r2SCAN+rVV10 run on unsupported slab model of β-Ga₂O₃(100) built from 6 cation layers of the C2/m crystal, indexed on a 12.2 × 3.0 × 5.8 Å cell, 2×1 cell, bare, doped with 1 Al for Ga per 35 Å² cell, dopants in the outermost cation layer (remark: not checked against measurements) finished: solution energy (taking up corundum and giving off β-Ga2O3) = 0.274 eV per Al, change on doping in the vacuum-level step (face near the dopants minus far face) = -0.05 eV